DFT results

When Sc$_3$AlGaN$_5$ [Imm2, No. 44] is calculated with DFT-PBE (remark: doubtful: the cell and its end members may not have kept one structure), the ΔH$_{mix}$ relative to Sc$_3$Al$_2$N$_5$ (Immm) and Sc$_3$Ga$_2$N$_5$ (Immm) is 4.236 meV atom⁻¹.